{"formula": "Ni2Si", "sg": "Pnma", "case": "(111) slab, outer planes as cut: Ni/Ni/Ni/Ni at depths of 0.0/0.1/0.3/0.4 Å, axes: 5.0 × 3.7 × 7.0 Å", "xc": "optB88-vdW//rev-vdW-DF2", "remark": "not checked against measurements", "E_vac − E_F [eV]": 4.91, "experiment": "Ni2Si (Pnma): work function = 4.94 eV"}